Calculated properties

(101) surface of α-cristobalite SiO2 with 4.9 chlorine atoms per square nanometer, etch step (*O)2SiCl2 + Cl2(g) → (*O)SiCl3 + *OCl (Cl2 breaking the Si-O back bond; once the site has reacted with 1 HCl), cell area 1.63 nm² | transition-state theory on RPBE//r2SCAN+rVV10 (remark: r2SCAN+rVV10 missed its lab check on barriers; a lower path may exist) | log base 10 of the number of barrier crossings per second per open site from the gas at 25 °C and 1 Torr -47.4 | log base 10 of the number of barrier crossings per second per open site from the gas at 250 °C and 1 Torr -26.2 | log base 10 of the number of barrier crossings per second per open site from the gas at 600 °C and 1 Torr -14.8